A gallium vacancy (VGa) in GaN (gallium mononitride) (charge -1, spin 1, about Cs symmetry, nucleus: Ga with 4 N at 1.86 to 1.98 Å, 3.85 Å from the atom with the most spin, mean of 2 alike) was studied in PBEsol on HSE06 geometries (remark: the isotropic part lacks core polarization), where its A_iso(⁶⁹Ga) equals -11.2 MHz and its ⁶⁹Ga anisotropic hyperfine parameter b (A∥ = a + 2b) equals 0.81 MHz.